Simulation summary

## BaSrCd4P4 (C2/m)
PBEsol+D3 results
directional harmonic mean hole mass ⟨1/mh*⟩⁻¹: 0.170 m0
energy of mixing ΔE_mix (reference states: BaCd2P2 and SrCd2P2, both in space group P-3m1): 5.664 meV atom⁻¹

## ordered Mo0.5W0.5S2 (No. 8)
GLLB-SC results
directional harmonic mean hole mass ⟨1/mh*⟩⁻¹: 0.682 m0